Simulation summary

Formula & Space group & Case & Method & Calculated energy separation between the highest filled and lowest empty states [eV] \\
\hline
Te2Se & C2, monoclinic & Bi substitutional on Se, 1 out of 8 & DFT-PBEsol & 0.000 \\